{"compound": "SrNiTeO6", "space_group": "P312, no. 149", "method": "r2SCAN+U", "shear modulus of elasticity [GPa]": 55, "modulus of elasticity in tension [GPa]": 141}
{"compound": "Rb2Cu2SnTe4", "space_group": "Fmm2, no. 42", "method": "r2SCAN+rVV10", "shear modulus of elasticity [GPa]": 17, "modulus of elasticity in tension [GPa]": 41}
{"compound": "CaRhZn2", "space_group": "Pnma, no. 62", "method": "r2SCAN meta-GGA", "shear modulus of elasticity [GPa]": 24, "modulus of elasticity in tension [GPa]": 63}
{"compound": "Ta5W", "space_group": "C2/m, no. 12", "method": "r2SCAN+rVV10", "shear modulus of elasticity [GPa]": 76, "modulus of elasticity in tension [GPa]": 204}
{"compound": "La8MgGa7O24", "space_group": "P-1, no. 2", "method": "DFT (PBEsol)", "shear modulus of elasticity [GPa]": 69, "modulus of elasticity in tension [GPa]": 181}
{"compound": "Si4AsTe5", "space_group": "Immm, no. 71", "method": "r2SCAN+rVV10", "shear modulus of elasticity [GPa]": 33, "modulus of elasticity in tension [GPa]": 85}
{"compound": "Y3Ni7Ge4", "space_group": "C2/m, no. 12", "method": "r2SCAN meta-GGA", "shear modulus of elasticity [GPa]": 56, "modulus of elasticity in tension [GPa]": 148}
{"compound": "Re4As5S4", "space_group": "F-43m, no. 216", "method": "r2SCAN+rVV10", "shear modulus of elasticity [GPa]": 61, "modulus of elasticity in tension [GPa]": 155}
{"compound": "Zr2Ni4Zn3", "space_group": "C2/m, no. 12", "method": "r2SCAN meta-GGA", "shear modulus of elasticity [GPa]": 63, "modulus of elasticity in tension [GPa]": 167}
{"compound": "BiPd2Te2", "space_group": "P63/mmc, no. 194", "method": "r2SCAN meta-GGA", "shear modulus of elasticity [GPa]": 17, "modulus of elasticity in tension [GPa]": 46}
{"compound": "NaSi2N3", "space_group": "Cmc21", "method": "r2SCAN meta-GGA", "shear modulus of elasticity [GPa]": 125, "modulus of elasticity in tension [GPa]": 311}
{"compound": "Ti35Sn", "space_group": "P-6m2, no. 187", "method": "r2SCAN meta-GGA", "shear modulus of elasticity [GPa]": 49, "modulus of elasticity in tension [GPa]": 128}
{"compound": "ScZr2N2", "space_group": "Immm, no. 71", "method": "r2SCAN meta-GGA", "shear modulus of elasticity [GPa]": 98, "modulus of elasticity in tension [GPa]": 245}
{"compound": "TiCu3Zn", "space_group": "Pnma", "method": "r2SCAN meta-GGA", "shear modulus of elasticity [GPa]": 58, "modulus of elasticity in tension [GPa]": 154}
{"compound": "Y2Ir6B", "space_group": "Fm-3m, no. 225", "method": "r2SCAN meta-GGA", "shear modulus of elasticity [GPa]": 123, "modulus of elasticity in tension [GPa]": 314}
{"compound": "Tm3Mg2Al", "space_group": "P-3m1", "method": "r2SCAN meta-GGA", "shear modulus of elasticity [GPa]": 35, "modulus of elasticity in tension [GPa]": 88}